ScRu3Al2 in Cmmm | DFT-r2SCAN | shear modulus 82 GPa | Young's modulus 214 GPa
CuAl2Si4O12 in C2 | r2SCAN+U+rVV10 (remark: the magnetic order is undecided) | magnetic moment 0.05 μB/atom
(10-10) Ga<sub>37</sub>As<sub>34</sub> surface in P3 | r2SCAN+rVV10 | surface energy 0.79 J/m2
LuIr<sub>4</sub>B<sub>4</sub> in P4<sub>2</sub>/n | DFT-r2SCAN | formation energy -0.58 eV/atom
Mg13Zn4O17 in I4/m, F on O's site | a hydrogen-like model (on r2SCAN's band mass) (remark: a hydrogen-like estimate) | F's donor level below the conduction-band bottom, by HSE06 0.03 eV | defect's deepest level by HSE06, from the nearer band edge 0.03 eV
HgGeSe in P2<sub>1</sub>/m | r2SCAN+rVV10 | shear modulus 11 GPa | Young's modulus 30 GPa
wurtz-stannite Cu<sub>2</sub>HgSiS<sub>4</sub> | DFT-r2SCAN | bulk modulus 79 GPa
LaPaO<sub>4</sub> in R-3m | DFT-r2SCAN | magnetic moment 0.00 μB/atom
(111) ZrNiB<sub>2</sub> surface in Cmcm, no spin | DFT-r2SCAN | surface energy 2.77 J/m2
(241) Ba<sub>8</sub>Hf<sub>3</sub>Sb<sub>4</sub>O<sub>24</sub> surface in Cmmm | DFT-r2SCAN | surface energy 1.10 J/m2
CsTaWN4 in I-4 | DFT-HSE06 | calculated band gap 2.34 eV
LaTi<sub>26</sub>Tc<sub>27</sub> in Pm-3m | DFT-r2SCAN | density 8.29 g/cm³ | energy above competing phases 35 meV/atom | cohesive energy 5.94 eV/atom | states at Fermi level 0.78 per eV per atom